NaLiCaMgBr6 (R3) | PBEsol+D3(BJ) (remark: doubtful: it includes the strain energy of another functional's geometry) | alloy formation enthalpy from the R3 parent compounds Li₂CaMgBr₆ and Na₂CaMgBr₆: 6.904 meV/atom
Sc₂Ni₂Si (010) (#15), 7.5 Å thick | hybrid DFT (HSE06) | E_vac − EF: 3.71 eV
Sc₃Pd₂In₃ (#189), neutral Pd vacancy (VPd), 24-site supercell | DFT-PBEsol | mean density of states in a window of roughly ±0.4 eV centred on EF: 0.644 states/eV per atom
CrVP2O8F2 (P-1), neutral F vacancy, 28-atom cell | hybrid DFT (HSE06) | average displacement of first-nearest-neighbor atoms away from the defect site: 0.235 Å | maximum host-atom displacement Δr_max: 0.485 Å
anti-ThCr2Si2-type La₂BiO₂, Rh substitutional on Bi (RhBi), 1 in every 5 substituted | hybrid DFT (HSE06) | mean density of states in a window of roughly ±0.4 eV centred on EF: 0.148 states/eV per atom
MgMn₂Rh₃ (101) (#123), 11.4 Å thick | DFT-PBEsol | magnetic moment: 1.31 Bohr magnetons per atom
Ru₂Co₃Al₅ (#123) | DFT-PBEsol | formation enthalpy: -0.62 eV/atom
Nb₂CSSe (#156), freestanding sheet, layer count 2 | r2SCAN+D3(BJ) | nearest-neighbor distance averaged over all atoms: 2.361 Å | thickness between the outermost atoms: 14.56 Å | mean interlayer spacing ⟨d⟩: 8.798 Å
HfRh₆SiP₃ (#174), neutral Rh vacancy (VRh) (11-fold site), 33-site supercell | DFT-PBEsol | mean density of states in a window of roughly ±0.4 eV centred on EF: 0.457 states/eV per atom
BaAlP₂O₈ (#164) | HISS+SOC | volume per atom: 13.4 Å3/atom
Sc₂ZnO₄ spinel | DD-r2SCANH | calculated largest gap near EF: 5.956 eV | calculated gap between the highest occupied and lowest unoccupied levels: 5.956 eV
IrRhNi₂Al₄ (#123) | PET-OMat-S (machine-learned potential) | G_Hill: 79.62 GPa | Young's modulus (Voigt–Reuss–Hill average): 208.3 GPa | elastic constant C11: 266.5 GPa | elastic constant C12: 123.7 GPa | elastic constant C13: 158.7 GPa | elastic constant C33: 216.1 GPa
TiW₂ (#227) | DFT (r2SCAN) | unit-cell parameter a: 7.449 Å
SrPb₂Te₃ (112̄0) (#164), 9.2 Å thick | r2SCAN+rVV10 | E_vac − E_CBM: 3.08 eV
SrCuSb (#194) | DFT-PBEsol | mean density of states in a window of roughly ±0.2 eV centred on EF: 0.187 states/eV per atom
Ta₃Al₂C (#213), Zn substitutional on Al (ZnAl), 1 in every 8 substituted | DFT-PBEsol | substitution energy: 0.20 eV
Zr₂GaC (#160), In substitutional on Ga (InGa), 1 in every 7 substituted | r2SCAN+SOC | substitution energy: 0.11 eV
Co₅Pd (101̄0) (#164), 8.8 Å thick | optPBE-vdW | E_vac − EF: 4.81 eV
ordered Zn₀.₅Cd₀.₅SnO₃ (#146) | SevenNet-0 (machine-learned potential) | polycrystalline transverse sound velocity: 3.048 km s⁻¹ | Debye characteristic temperature from elastic data: 439.2 K
HfZrIrW3 (R3m) | MACE-MPA-0 (machine-learned potential) (remark: doubtful: the cell and its end members may not have kept one structure) | alloy formation enthalpy from the F4̄3m parent compounds HfZrW₄ and HfZrIr₄: -39.36 meV/atom
ordered Ga₀.₂₅Al₀.₇₅As₀.₅Sb₀.₅ (112̄0) (#156), 8.3 Å thick | hybrid DFT (HSE06) | E_vac − E_CBM: 3.60 eV
TiNb₂Si₂ (100) (#127), 10.0 Å thick | DFT (LDA) | mean density of states in a window of roughly ±0.2 eV centred on EF: 0.853 states/eV per atom
Na₂UI₆ (#148), freestanding sheet, 1 layer thick | LDA+U | magnetic moment: 0.22 Bohr magnetons per atom
Mg₆MnGa₂ (101̄0) (#189), 6.9 Å thick | MS1 (remark: not the ground state) | E_vac − EF: 3.82 eV
scheelite-type ScVO4 (I41/a) | DFT (r2SCAN) (remark: doubtful) | orientationally averaged effective hole mass (harmonic average): 1.837 m_0
Cd5Zn3Se8 (P3m1), neutral Se vacancy (site 3 of 8), 48-atom cell | HSEsol | calculated largest gap near EF: 1.349 eV | calculated gap between the highest occupied and lowest unoccupied levels: 1.349 eV
A15 Cr₃Pt | OFR2 | calculated band gap Eg: 0.00 eV
TaW3S5Se3 (Pm), V substituting for W (next to 2 S and 4 Se), 1 in 6 | r2SCAN+D3(BJ) | substitution energy: -0.33 eV
Hf₃Rh₂In₃ (#157), neutral Hf antisite on the Rh site (HfRh), vs. pure elements, 48 atoms/cell | hybrid DFT (HSE06) (remark: doubtful: it includes the strain energy of another functional's geometry) | energy of formation: 4.30 eV
Al2In2SbTe3 (Imm2) | DFT (r2SCAN) | calculated density: 6.024 g/cm³ | nearest-neighbor distance averaged over all atoms: 2.883 Å | unit-cell parameter a: 5.992 Å | lattice parameter b: 6.062 Å | c-axis lattice parameter: 11.96 Å | average bond length from In to its 6 closest atoms: 3.057 Å
Zr2NiGe2 (C2/m) | DFT-PBEsol | Debye characteristic temperature from elastic data: 429.6 K
YCuW₂O₈ (#2) | DFT (r2SCAN) | median optical transition energy: 6.220 eV